Simulation summary

r²SCAN+U, by a search for non-collinear orders predicts that CrWO4 [#109] has a M_tot (noncollinear) of 4.00 μB per formula unit.